First-principles data

Calculations on indium at the mercury position in Hg₂Cd₃S₃Se₂ in #5 (1 in every 6 substituted) with r2SCAN yield a substitution energy E_sub of -0.53 eV.
With HSEsol, we obtain for a (10-10) slab of Cr₄Mo₃V₂ in #164 (slab thickness = 3.6 Å) a density of electronic states g(E) within roughly 0.2 eV on either side of the Fermi level of 0.765 states/eV per atom.
With HSE06, we obtain for the (11-20) surface of BeZnS2 in Cm (3.6 Å film) an ionization potential of 7.27 eV.
Calculations on gold at the silver position (site 2 of 5) in Ag₁₀LaSr in #47 (1 in every 20 substituted) with optPBE-vdW yield a density of electronic states g(E) within roughly 0.4 eV on either side of the Fermi level of 0.512 states/eV per atom.
With rev-vdW-DF2, we obtain for a neutral scandium monovacancy (next to 2 Ge, 10 Sc and 3 Te) in Sc₁₀Ge₃Te₃ in #189 (32 atoms per supercell) a density of electronic states g(E) within roughly 0.4 eV on either side of the Fermi level of 0.899 states/eV per atom.
Calculations on a (001) slab of Ta₄HfC₅ in #139 (slab thickness = 11.2 Å) with r2SCAN yield a density of electronic states g(E) within roughly 0.2 eV on either side of the Fermi level of 0.424 states/eV per atom.
With HSE06, we obtain for HgMg2S2Te in P3m1 an average electron effective mass of 0.16 m_e.
Calculations on a neutral Ni vacancy in LaPd8Ni4 in I4/mmm (26-atom cell, from the pure elements) with PBEsol (remark: doubtful: it relaxed to a cell whose proportions differ from the given one's by over 8%) yield a formation energy of 1.21 eV.
Calculations on a neutral Se vacancy (site 2 of 2) in Mo2VSe2Te4 in P3m1 (36-atom cell, from the pure elements) with rMS-RPBEl (remark: doubtful: it includes the strain energy of another functional's geometry) yield a formation energy of 1.34 eV.
With HSE06, we obtain for a (11-20) slab of GaMnInF₆ in #149 (slab thickness = 8.1 Å) an electron affinity of 2.38 eV.
With AM05, we obtain for Sc4PdNi2Cu in R-3m a density of electronic states g(E) within roughly 0.4 eV on either side of the Fermi level of 0.735 states/eV per atom.
Calculations on Zr substituting for Ti in β-Al2TiO5 in Cmcm (1 in 6) with r2SCAN yield a substitution energy E_sub of -0.38 eV.
With r²SCAN+SOC, we obtain for Li substituting for Mg in Mg2AuAg in Fm-3m (1 in 16) (remark: doubtful: it includes the strain energy of another functional's geometry) a substitution energy E_sub of 0.11 eV.
With r²SCAN+rVV10, we obtain for VScO₄ in #13 an average electron effective mass of 3.24 m_e.
With PBEsol+D3(BJ), we obtain for beryllium at the silicon position (site 1 of 5) in SiC in #156 (dopant: Be, 20%) a theoretical largest energy gap near the Fermi level of 0.709 eV and a theoretical HOMO-LUMO energy gap ΔEHL of 0.000 eV. Measurements on undoped SiC (6H) find a band gap of 3.02 eV (at low temperature).
Calculations on a (001) slab of SnTa in #198 (slab thickness = 13.5 Å) with rMS-RPBEl (remark: doubtful: it includes the strain energy of another functional's geometry) yield a surface formation energy of 1.43 J m⁻².